DFT results

O2* on m-HfO2(001) fluorinated with 7.6 bridging F per nm², 0.95 intact molecules per nm²; r2SCAN+rVV10 (remark: one of several forms of this termination; the surface is metastable, as it has a lower form); minimum O-Hf distance between adsorbate O and surface Hf 2.65 Å; maximum adsorption-induced O–O bond length change -0.001 Å